Calculated properties

[r2SCAN+D3(BJ)] O [P4_2/mnm], at 3 GPa (remark: without LO-TO splitting): highest zone-center phonon = 1631 cm⁻¹